DFT results

| formula | symmetry | method | remark | formation energy per atom [eV/atom] |
|---|---|---|---|---|
| ordered TiSi0.75Ge0.25 | C2/m, no. 12 | DFT (LDA) | doubtful: it includes the strain energy of another functional's geometry | -0.61 |
| Au3AgZn2 | P4/mmm | MACE-MPA-0 (machine-learned potential) | - | -0.17 |
| Sn3Ag6Au2Cu | C2/m, no. 12 | DFT (r2SCAN) | - | 0.04 |
| RhV5Si2 | P-4m2, no. 115 | DFT (PBEsol) | - | -0.62 |
| stannite HgCu2GeTe4 | I-42m, no. 121 | DFT (r2SCAN) | - | -0.15 |
| ordered SnS0.8Se0.2 | R-3m, no. 166 | PET-OMAD-S (machine-learned potential) | - | -0.46 |
| ordered Mg0.25Hg0.5Zn0.25O | Cm, no. 8 | MACE-MPA-0 (machine-learned potential) | - | -1.23 |
| ordered Cd0.25Zn0.75Se | P-43m, no. 215 | rVV10 | doubtful: it includes the strain energy of another functional's geometry | -0.64 |
| Ir3Ru | Cmmm, no. 65 | RPA@r²SCAN | - | -0.04 |
| Ga3CdLi2Sc6 | Immm, no. 71 | PET-OMAD-S (machine-learned potential) | - | -0.40 |
| ordered In0.4Al0.6P0.4As0.6 | R3m, no. 160 | rSCAN | - | -0.53 |
| Ti3Zr3Si2P | P-62m, no. 189 | DFT (r2SCAN) | - | -1.02 |
| CoCs2Cl4F2 | I4/mmm, no. 139 | DFT (r2SCAN) | doubtful: the run may have ended in a false, metastable or unconverged electronic or spin state | -1.77 |
| Al5Ti3 | Pmmm, no. 47 | AM05 | doubtful: it includes the strain energy of another functional's geometry | -0.42 |
| Sc2HgSe2Te2 | C2, no. 5 | r²SCAN+rVV10 | - | -1.03 |
| NiTi3N | Cmcm, no. 63 | optPBE-vdW | - | -1.03 |